Relaxed structures from a DFT study of Cu on Ga's site at the threading edge (a-type) dislocation in GaN (P63mc)

They can include metastable forms and reference structures, such as a clean host or a free molecule. Learned potentials proposed many of the starting structures, and made any amorphous part.

The defect in the dipole's cell (CuGa339N340, net moment 0.4 μB), relaxed in r2SCAN:
680
Lattice="27.1054 0 -0.0001 1.511 27.6512 -0.0001 0 0 10.3674" pbc="T T T"
Ga 16.187 1.613 0.001
Ga 19.52 1.555 0.001
Ga 22.86 1.603 0.001
Ga 12.818 1.767 0.002
Ga 26.248 1.752 0.002
Ga 2.557 1.93 0.002
Ga 9.424 1.942 0.002
Ga 5.995 2.113 0
Ga 17.88 4.292 -0.001
Ga 21.162 4.28 -0.001
Ga 4.124 4.728 0.004
Ga 7.864 4.747 0.004
Ga 19.522 7.012 0
Ga 22.721 7.034 -0.001
Ga 17.973 9.805 0.002
Ga 21.075 9.77 0.003
Ga 24.167 9.848 0.003
Ga 14.909 9.944 0.001
Ga 27.197 10.045 0.001
Ga 11.894 10.134 -0.001
Ga 19.519 12.539 0.004
Ga 22.581 12.561 0.004
Ga 16.495 12.692 0.001
Ga 25.591 12.764 0.001
Ga 21.039 15.25 0.003
Ga 18.052 15.418 0.002
Ga 24.021 15.462 0.002
Ga 15.079 15.665 0.001
Ga 26.981 15.769 0
Ga 19.647 18.088 0
Ga 22.417 18.106 0
Ga 16.734 18.417 0.007
Ga 25.326 18.478 0.006
Ga 13.703 18.606 0.002
Ga 1.269 18.686 0.001
Ga 18.849 21.117 0.004
Ga 23.21 21.139 0.003
Ga 15.578 21.288 0
Ga 12.341 21.444 0.002
Ga 2.651 21.486 0.001
Ga 5.886 21.546 0.017
Ga 9.119 21.527 0.017
Ga 21.031 23.703 0.009
Ga 17.525 23.899 0.007
Ga 24.545 23.918 0.007
Ga 14.142 24.075 0.003
Ga 27.948 24.1 0.002
Ga 4.198 24.237 0.005
Ga 10.805 24.219 0.006
Ga 7.505 24.271 0.006
Ga 19.344 26.495 0.001
Ga 22.719 26.497 0.001
Ga 15.939 26.661 0.004
Ga 26.14 26.666 0.004
Ga 2.443 26.839 0.003
Ga 12.551 26.834 0.003
Ga 5.835 26.984 0.002
Ga 9.174 26.982 0.003
N 17.977 9.813 1.947
N 21.078 9.776 1.947
N 24.172 9.856 1.946
N 14.905 9.954 1.948
N 11.877 10.146 1.944
N 27.212 10.053 1.944
N 3.035 10.379 1.924
N 8.943 10.423 1.923
N 5.988 10.656 1.9
N 19.526 12.556 1.939
N 22.574 12.577 1.938
N 16.505 12.704 1.943
N 25.581 12.774 1.94
N 13.511 12.915 1.943
N 1.434 13.068 1.936
N 10.535 13.139 1.934
N 4.437 13.299 1.926
N 7.527 13.323 1.924
N 21.037 15.284 1.923
N 18.051 15.426 1.935
N 24.02 15.469 1.934
N 15.089 15.684 1.944
N 26.969 15.782 1.94
N 12.095 15.879 1.938
N 2.88 15.99 1.934
N 9.066 16.037 1.932
N 5.966 16.079 1.931
N 19.579 18.101 1.914
N 22.481 18.118 1.914
N 16.702 18.44 1.944
N 25.355 18.498 1.942
N 13.697 18.62 1.944
N 1.274 18.695 1.942
N 4.368 18.802 1.936
N 7.517 18.798 1.894
N 10.641 18.754 1.937
N 18.613 21.151 1.936
N 23.44 21.172 1.935
N 26.558 21.343 1.949
N 9.194 21.532 1.948
N 5.811 21.558 1.941
N 19.52 1.533 1.966
N 16.192 1.589 1.967
N 22.856 1.576 1.967
N 12.818 1.747 1.967
N 26.248 1.727 1.966
N 2.56 1.908 1.97
N 9.421 1.924 1.97
N 5.995 2.086 1.977
N 17.88 4.279 1.961
N 21.164 4.265 1.961
N 24.472 4.335 1.962
N 14.585 4.372 1.963
N 0.732 4.494 1.966
N 11.24 4.535 1.966
N 4.169 4.707 1.975
N 7.817 4.727 1.976
N 19.523 7.008 1.955
N 22.734 7.029 1.955
N 16.321 7.074 1.956
N 25.958 7.143 1.956
N 13.118 7.213 1.957
N 2.096 7.36 1.954
N 9.888 7.414 1.955
N 5.211 7.797 1.95
N 6.782 7.809 1.951
N 15.512 21.3 1.951
N 12.349 21.445 1.952
N 2.641 21.484 1.95
N 21.03 23.64 1.985
N 17.52 23.884 1.972
N 24.549 23.9 1.971
N 14.145 24.063 1.963
N 27.945 24.084 1.962
N 4.185 24.231 1.963
N 10.816 24.212 1.965
N 7.506 24.255 1.965
N 19.351 26.463 1.972
N 22.712 26.463 1.972
N 15.943 26.638 1.968
N 26.136 26.638 1.967
N 2.437 26.817 1.966
N 12.557 26.815 1.967
N 5.831 26.964 1.97
N 9.179 26.963 1.97
Ga 19.9 19.908 2.518
Ga 22.158 19.925 2.517
Ga 17.849 0.676 2.593
Ga 21.191 0.674 2.593
Ga 14.471 0.827 2.594
Ga 24.584 0.824 2.594
Ga 0.887 0.999 2.596
Ga 11.084 1.001 2.596
Ga 4.309 1.162 2.594
Ga 7.679 1.164 2.594
Ga 16.216 3.438 2.593
Ga 19.519 3.381 2.593
Ga 22.83 3.423 2.593
Ga 12.88 3.587 2.594
Ga 26.185 3.563 2.594
Ga 2.483 3.746 2.599
Ga 9.498 3.764 2.599
Ga 5.995 3.96 2.601
Ga 17.907 6.122 2.594
Ga 21.135 6.106 2.594
Ga 14.683 6.216 2.593
Ga 24.375 6.175 2.593
Ga 0.53 6.329 2.592
Ga 11.448 6.376 2.591
Ga 3.817 6.527 2.594
Ga 8.177 6.55 2.595
Ga 19.519 8.846 2.596
Ga 16.4 8.915 2.596
Ga 22.651 8.866 2.596
Ga 25.759 8.979 2.597
Ga 13.322 9.058 2.595
Ga 1.702 9.187 2.597
Ga 10.291 9.25 2.596
Ga 4.611 9.561 2.588
Ga 7.38 9.579 2.587
Ga 17.978 11.645 2.596
Ga 21.058 11.603 2.595
Ga 24.134 11.686 2.595
Ga 14.944 11.798 2.594
Ga 27.154 11.896 2.592
Ga 11.945 12.001 2.59
Ga 3.01 12.205 2.589
Ga 8.973 12.252 2.587
Ga 5.99 12.419 2.587
Ga 19.511 14.369 2.594
Ga 22.577 14.39 2.594
Ga 16.498 14.536 2.593
Ga 25.584 14.604 2.591
Ga 13.525 14.766 2.59
Ga 1.439 14.901 2.589
Ga 10.529 14.978 2.585
Ga 4.45 15.111 2.586
Ga 7.508 15.139 2.58
Ga 21.037 17.072 2.581
Ga 18.055 17.241 2.591
Ga 24.017 17.283 2.591
Ga 15.133 17.53 2.593
Ga 26.936 17.619 2.592
Ga 12.118 17.718 2.587
Ga 2.86 17.816 2.587
Ga 5.967 17.929 2.571
Ga 9.044 17.887 2.571
Ga 16.99 20.262 2.591
Ga 25.074 20.313 2.59
Ga 13.873 20.452 2.587
Ga 28.207 20.518 2.587
Ga 4.287 20.632 2.585
Ga 10.711 20.585 2.588
Cu 7.504 20.704 2.555
Ga 19.163 22.92 2.597
Ga 22.901 22.939 2.596
Ga 15.764 23.121 2.588
Ga 26.314 23.159 2.587
Ga 2.558 23.309 2.586
Ga 9.144 23.34 2.593
Ga 12.435 23.274 2.587
Ga 5.857 23.356 2.591
Ga 21.03 25.549 2.591
Ga 17.599 25.721 2.593
Ga 24.47 25.733 2.593
Ga 14.205 25.895 2.593
Ga 27.883 25.912 2.593
Ga 10.836 26.045 2.594
Ga 4.165 26.059 2.594
Ga 7.505 26.092 2.593
N 17.911 6.127 4.547
N 21.128 6.113 4.547
N 14.707 6.217 4.546
N 24.351 6.181 4.546
N 0.453 6.322 4.543
N 11.528 6.364 4.543
N 3.576 6.493 4.526
N 8.423 6.513 4.526
N 19.516 8.841 4.54
N 16.402 8.905 4.539
N 22.645 8.861 4.539
N 13.338 9.041 4.537
N 25.745 8.967 4.537
N 1.667 9.166 4.533
N 10.329 9.224 4.533
N 4.544 9.544 4.502
N 7.45 9.562 4.502
N 17.968 11.629 4.535
N 21.057 11.592 4.534
N 24.142 11.671 4.533
N 14.938 11.781 4.536
N 27.16 11.88 4.533
N 11.941 11.979 4.534
N 3.007 12.195 4.521
N 8.977 12.239 4.52
N 5.99 12.38 4.507
N 19.501 14.345 4.525
N 22.589 14.367 4.524
N 16.495 14.524 4.532
N 25.591 14.594 4.53
N 13.519 14.746 4.535
N 1.444 14.889 4.529
N 10.523 14.962 4.527
N 4.454 15.09 4.521
N 7.501 15.112 4.517
N 21.039 17.011 4.498
N 18.086 17.242 4.52
N 23.99 17.285 4.519
N 15.154 17.516 4.538
N 26.916 17.61 4.535
N 12.126 17.708 4.535
N 2.851 17.808 4.531
N 5.95 17.899 4.52
N 9.05 17.859 4.521
N 20.245 19.857 4.545
N 21.815 19.868 4.545
N 17.144 20.25 4.549
N 24.924 20.304 4.547
N 13.918 20.45 4.548
N 28.164 20.521 4.546
N 4.279 20.639 4.544
N 10.719 20.592 4.547
N 17.846 0.699 4.561
N 21.195 0.7 4.56
N 14.471 0.852 4.558
N 24.583 0.854 4.558
N 0.885 1.032 4.56
N 11.085 1.029 4.56
N 4.313 1.203 4.565
N 7.675 1.202 4.565
N 19.519 3.397 4.554
N 22.828 3.443 4.554
N 16.216 3.455 4.554
N 12.887 3.603 4.555
N 26.178 3.585 4.555
N 2.472 3.766 4.563
N 9.51 3.781 4.564
N 5.995 4.026 4.577
N 7.504 20.695 4.588
N 19.211 22.939 4.569
N 22.855 22.959 4.568
N 15.789 23.13 4.558
N 26.29 23.172 4.557
N 2.547 23.333 4.552
N 12.446 23.294 4.554
N 5.854 23.41 4.553
N 9.152 23.394 4.554
N 21.031 25.58 4.568
N 17.605 25.741 4.561
N 24.464 25.757 4.561
N 14.21 25.92 4.559
N 27.878 25.942 4.558
N 4.165 26.095 4.56
N 7.505 26.132 4.558
N 10.837 26.079 4.56
Ga 4.874 7.733 5.099
Ga 7.123 7.75 5.1
Ga 16.187 1.613 5.185
Ga 19.52 1.555 5.184
Ga 22.859 1.603 5.185
Ga 12.818 1.768 5.185
Ga 26.248 1.753 5.186
Ga 2.556 1.931 5.186
Ga 9.425 1.942 5.185
Ga 5.995 2.114 5.184
Ga 17.88 4.293 5.183
Ga 21.162 4.28 5.183
Ga 14.59 4.385 5.181
Ga 24.466 4.352 5.182
Ga 0.712 4.506 5.18
Ga 11.261 4.543 5.179
Ga 4.124 4.728 5.188
Ga 7.864 4.747 5.188
Ga 19.522 7.012 5.184
Ga 22.721 7.034 5.183
Ga 16.332 7.075 5.182
Ga 25.913 7.144 5.181
Ga 13.164 7.211 5.179
Ga 1.948 7.352 5.181
Ga 10.041 7.403 5.181
Ga 17.973 9.805 5.186
Ga 21.075 9.77 5.187
Ga 24.167 9.848 5.187
Ga 14.909 9.945 5.184
Ga 27.197 10.045 5.185
Ga 11.894 10.135 5.183
Ga 3.012 10.383 5.179
Ga 8.971 10.426 5.177
Ga 5.991 10.592 5.167
Ga 19.519 12.539 5.188
Ga 22.581 12.561 5.188
Ga 16.495 12.692 5.185
Ga 25.591 12.764 5.184
Ga 13.5 12.899 5.182
Ga 1.446 13.061 5.181
Ga 10.526 13.134 5.178
Ga 4.453 13.279 5.178
Ga 7.516 13.303 5.175
Ga 21.039 15.251 5.187
Ga 18.052 15.418 5.186
Ga 24.021 15.462 5.186
Ga 15.079 15.665 5.184
Ga 26.981 15.769 5.184
Ga 12.08 15.868 5.181
Ga 2.897 15.981 5.18
Ga 9.046 16.034 5.17
Ga 5.973 16.077 5.168
Ga 19.647 18.088 5.185
Ga 22.417 18.105 5.185
Ga 16.734 18.417 5.191
Ga 25.327 18.478 5.19
Ga 13.703 18.607 5.185
Ga 1.27 18.686 5.184
Ga 4.379 18.805 5.173
Ga 10.624 18.754 5.175
Ga 7.509 18.855 5.152
Ga 18.848 21.117 5.189
Ga 23.211 21.14 5.188
Ga 15.579 21.288 5.184
Ga 26.496 21.335 5.183
Ga 12.344 21.447 5.183
Ga 2.65 21.49 5.181
Ga 9.115 21.541 5.176
Ga 5.897 21.559 5.172
Ga 21.031 23.703 5.193
Ga 17.525 23.899 5.19
Ga 24.545 23.918 5.19
Ga 14.143 24.076 5.185
Ga 27.947 24.101 5.185
Ga 4.196 24.241 5.183
Ga 10.808 24.224 5.184
Ga 7.505 24.274 5.182
Ga 19.344 26.495 5.185
Ga 22.718 26.497 5.185
Ga 15.939 26.662 5.187
Ga 26.139 26.666 5.187
Ga 2.442 26.841 5.187
Ga 12.552 26.837 5.187
Ga 5.835 26.986 5.185
Ga 9.174 26.984 5.185
N 19.52 1.533 7.149
N 17.88 4.279 7.145
N 21.164 4.264 7.145
N 24.473 4.335 7.146
N 14.585 4.372 7.146
N 0.731 4.494 7.149
N 11.241 4.535 7.15
N 19.524 7.008 7.139
N 22.734 7.029 7.139
N 16.321 7.074 7.139
N 25.958 7.143 7.14
N 13.118 7.213 7.14
N 2.096 7.36 7.138
N 9.888 7.414 7.138
N 5.211 7.797 7.134
N 6.782 7.808 7.135
N 17.976 9.814 7.131
N 21.078 9.776 7.131
N 24.172 9.856 7.13
N 14.905 9.955 7.131
N 11.876 10.147 7.128
N 27.212 10.053 7.128
N 3.035 10.379 7.108
N 8.943 10.423 7.107
N 5.988 10.655 7.084
N 19.526 12.556 7.123
N 22.574 12.577 7.122
N 16.504 12.704 7.126
N 25.582 12.774 7.124
N 13.51 12.917 7.127
N 1.435 13.069 7.119
N 10.534 13.14 7.117
N 4.437 13.299 7.109
N 7.527 13.321 7.107
N 21.037 15.285 7.107
N 18.05 15.427 7.119
N 24.021 15.47 7.117
N 15.087 15.685 7.128
N 26.971 15.784 7.124
N 12.092 15.882 7.123
N 2.883 15.993 7.118
N 9.06 16.036 7.11
N 5.969 16.075 7.109
N 19.578 18.102 7.099
N 22.483 18.12 7.098
N 16.7 18.441 7.128
N 25.358 18.498 7.126
N 13.692 18.622 7.127
N 1.278 18.697 7.125
N 4.377 18.804 7.117
N 7.511 18.827 7.113
N 10.63 18.76 7.119
N 18.608 21.151 7.12
N 23.446 21.172 7.119
N 15.503 21.301 7.135
N 26.567 21.343 7.133
N 12.328 21.449 7.135
N 2.666 21.486 7.133
N 9.127 21.542 7.14
N 5.886 21.556 7.137
N 14.142 24.063 7.147
N 27.949 24.082 7.146
N 4.192 24.225 7.145
N 10.813 24.211 7.147
N 7.507 24.265 7.146
N 2.439 26.814 7.15
N 16.192 1.589 7.151
N 22.856 1.575 7.15
N 12.818 1.746 7.151
N 26.249 1.726 7.15
N 2.56 1.909 7.153
N 9.421 1.924 7.154
N 5.995 2.086 7.161
N 4.168 4.707 7.159
N 7.817 4.726 7.16
N 21.03 23.64 7.169
N 17.518 23.884 7.155
N 24.551 23.899 7.154
N 19.351 26.463 7.156
N 22.712 26.463 7.156
N 15.943 26.637 7.152
N 26.137 26.637 7.151
N 12.557 26.815 7.151
N 5.83 26.965 7.153
N 9.18 26.965 7.153
Ga 19.901 19.912 7.699
Ga 22.156 19.929 7.698
Ga 17.849 0.675 7.777
Ga 21.192 0.674 7.777
Ga 14.471 0.826 7.778
Ga 24.584 0.823 7.778
Ga 0.888 0.997 7.78
Ga 11.084 1.001 7.78
Ga 4.308 1.163 7.778
Ga 7.68 1.165 7.778
Ga 16.216 3.438 7.777
Ga 19.519 3.381 7.777
Ga 22.83 3.422 7.777
Ga 12.88 3.587 7.778
Ga 26.185 3.563 7.778
Ga 2.483 3.746 7.783
Ga 9.498 3.765 7.782
Ga 5.995 3.96 7.785
Ga 17.907 6.122 7.777
Ga 21.135 6.106 7.777
Ga 14.683 6.216 7.776
Ga 24.375 6.175 7.777
Ga 0.53 6.329 7.776
Ga 11.448 6.377 7.775
Ga 3.817 6.527 7.778
Ga 8.177 6.549 7.778
Ga 19.519 8.846 7.779
Ga 16.4 8.915 7.78
Ga 22.651 8.866 7.78
Ga 25.759 8.979 7.78
Ga 13.322 9.058 7.779
Ga 1.702 9.187 7.781
Ga 10.291 9.25 7.78
Ga 4.611 9.56 7.772
Ga 7.379 9.578 7.771
Ga 17.977 11.645 7.779
Ga 21.058 11.604 7.779
Ga 24.134 11.687 7.779
Ga 14.943 11.799 7.777
Ga 27.154 11.897 7.776
Ga 11.944 12.002 7.774
Ga 3.009 12.205 7.773
Ga 8.973 12.25 7.771
Ga 5.989 12.418 7.771
Ga 19.51 14.37 7.778
Ga 22.577 14.391 7.777
Ga 16.497 14.537 7.777
Ga 25.585 14.605 7.775
Ga 13.523 14.768 7.773
Ga 1.44 14.903 7.773
Ga 10.527 14.978 7.768
Ga 4.45 15.109 7.77
Ga 7.508 15.133 7.766
Ga 21.037 17.075 7.765
Ga 18.054 17.242 7.775
Ga 24.018 17.284 7.774
Ga 15.13 17.532 7.776
Ga 26.938 17.621 7.776
Ga 12.114 17.723 7.771
Ga 2.863 17.819 7.771
Ga 5.955 17.902 7.759
Ga 9.051 17.867 7.759
Ga 16.985 20.263 7.775
Ga 25.078 20.314 7.774
Ga 13.862 20.454 7.771
Ga 28.218 20.52 7.77
Ga 4.304 20.632 7.767
Ga 10.695 20.59 7.769
Ga 7.504 20.659 7.759
Ga 19.161 22.92 7.781
Ga 22.902 22.938 7.78
Ga 15.763 23.121 7.772
Ga 26.316 23.159 7.771
Ga 2.561 23.311 7.773
Ga 12.433 23.277 7.774
Ga 5.862 23.379 7.777
Ga 9.146 23.366 7.779
Ga 21.031 25.549 7.775
Ga 17.599 25.72 7.777
Ga 24.471 25.733 7.777
Ga 14.205 25.895 7.777
Ga 27.884 25.911 7.777
Ga 10.837 26.047 7.778
Ga 4.166 26.058 7.777
Ga 7.505 26.101 7.778
N 17.846 0.699 9.744
N 21.195 0.7 9.744
N 14.471 0.851 9.742
N 24.583 0.853 9.742
N 0.886 1.03 9.744
N 11.085 1.028 9.744
N 4.313 1.202 9.749
N 7.675 1.201 9.749
N 19.519 3.397 9.738
N 22.829 3.443 9.738
N 16.216 3.455 9.738
N 12.887 3.603 9.739
N 26.178 3.585 9.739
N 2.473 3.766 9.747
N 9.509 3.78 9.747
N 17.911 6.127 9.731
N 21.129 6.113 9.731
N 14.707 6.216 9.729
N 24.351 6.181 9.729
N 0.453 6.322 9.726
N 11.528 6.364 9.726
N 3.576 6.492 9.709
N 8.423 6.513 9.71
N 19.516 8.841 9.724
N 16.402 8.905 9.723
N 22.645 8.861 9.723
N 13.338 9.041 9.721
N 25.745 8.967 9.721
N 1.667 9.166 9.717
N 10.329 9.224 9.717
N 4.544 9.544 9.685
N 7.45 9.561 9.685
N 17.968 11.629 9.718
N 21.057 11.592 9.718
N 24.142 11.671 9.717
N 14.938 11.781 9.719
N 27.16 11.879 9.717
N 11.941 11.978 9.718
N 3.006 12.194 9.705
N 8.977 12.238 9.704
N 5.99 12.379 9.691
N 19.5 14.345 9.709
N 22.589 14.367 9.708
N 16.495 14.524 9.715
N 25.59 14.594 9.714
N 13.519 14.745 9.718
N 1.443 14.888 9.712
N 10.523 14.96 9.71
N 4.453 15.087 9.704
N 7.501 15.111 9.702
N 21.039 17.01 9.681
N 18.086 17.242 9.704
N 23.989 17.285 9.703
N 15.154 17.516 9.721
N 26.916 17.61 9.718
N 12.128 17.706 9.717
N 2.849 17.806 9.714
N 5.942 17.89 9.698
N 9.057 17.851 9.699
N 20.246 19.857 9.73
N 21.815 19.868 9.729
N 17.143 20.25 9.732
N 24.924 20.304 9.73
N 13.916 20.449 9.73
N 28.165 20.52 9.727
N 4.279 20.631 9.717
N 10.716 20.585 9.721
N 7.5 20.662 9.713
N 15.788 23.13 9.742
N 26.291 23.171 9.74
N 2.548 23.33 9.736
N 12.444 23.292 9.738
N 5.858 23.399 9.736
N 9.146 23.382 9.739
N 17.605 25.741 9.745
N 24.464 25.757 9.744
N 14.209 25.919 9.742
N 27.879 25.94 9.741
N 4.167 26.09 9.742
N 7.505 26.128 9.743
N 10.835 26.075 9.744
N 5.995 4.026 9.761
N 19.21 22.939 9.752
N 22.855 22.959 9.751
N 21.031 25.58 9.752
Ga 4.874 7.733 10.283
Ga 7.123 7.75 10.284
Ga 14.59 4.385 10.365
Ga 24.466 4.352 10.366
Ga 0.712 4.505 10.364
Ga 11.261 4.543 10.363
Ga 16.332 7.075 10.366
Ga 25.913 7.144 10.365
Ga 13.164 7.211 10.363
Ga 1.948 7.351 10.365
Ga 10.041 7.403 10.365
Ga 3.012 10.382 10.363
Ga 8.971 10.426 10.361
Ga 5.991 10.591 10.351
Ga 13.5 12.899 10.366
Ga 1.445 13.061 10.365
Ga 10.527 13.132 10.362
Ga 4.453 13.278 10.362
Ga 7.516 13.302 10.36
Ga 12.08 15.867 10.364
Ga 2.896 15.979 10.364
Ga 9.048 16.03 10.361
Ga 5.97 16.073 10.361
Ga 10.626 18.749 10.364
Ga 4.376 18.8 10.362
Ga 7.508 18.824 10.355
Ga 26.496 21.335 10.366
